DFT results

With hybrid DFT (HSE06), we obtain for 2% biaxially compressed free-standing ML 2H-WS2 containing one Ti_W defect a most stable charge state for EF at midgap of -1 e, a most positive stable charge state of 0.00 e and a lower end of the range of stable charges of -2 e.
Calculations on CH at the S site of a free-standing CdI2-type (1T) PtS2 monolayer with hybrid DFT (HSE06) yield a most stable charge state for EF at midgap of -1 e, a most positive stable charge state of 1 e and a lower end of the range of stable charges of -1 e.
With r²SCAN+rVV10, we obtain for Os at the Pd site of monolayer PdSe2 in the pentagonal phase (free-standing) a most stable charge state for EF at midgap of 0.00 e.
Calculations on an adatom of Zr on free-standing monolayer ZrNCl (β) with hybrid DFT (HSE06) (remark: a further charge may be stable) yield a most stable charge state for EF at midgap of 2 e, a most positive stable charge state of 2 e and a lower end of the range of stable charges of 0.00 e.
With r²SCAN+rVV10, we obtain for Co_Mo–V_Te complex in free-standing monolayer 2H-MoTe2 a most stable charge state for EF at midgap of 0.00 e.
Calculations on an adsorbed Au atom on free-standing monolayer 2H-WSe2 under 2% biaxial compressive strain with dielectric-dependent range-separated hybrid r²SCAN yield a most stable charge state for EF at midgap of 0.00 e, a most positive stable charge state of 1 e and a lower end of the range of stable charges of -1 e.
Calculations on a single indium atom adsorbed on a suspended GaS monolayer with r²SCAN+rVV10 yield a most stable charge state for EF at midgap of 1 e.
Calculations on vanadium on In's site in free-standing monolayer InSe with hybrid DFT (HSE06) (remark: a charge is only barely stable) yield a most stable charge state for EF at midgap of 0.00 e, a most positive stable charge state of 1 e and a lower end of the range of stable charges of -1 e.
With r²SCAN+rVV10, we obtain for Zn substitutional at the S site of freestanding single-layer 2H-MoS2 a most stable charge state for EF at midgap of 0.00 e.
Calculations on Ag adsorbed on free-standing monolayer 1T-HfS2 with r²SCAN+rVV10 yield a most stable charge state for EF at midgap of 1 e.
Calculations on a single aluminum atom adsorbed on a suspended GaTe monolayer with dielectric-dependent range-separated hybrid r²SCAN yield a most stable charge state for EF at midgap of 1 e, a most positive stable charge state of 1 e and a lower end of the range of stable charges of -1 e.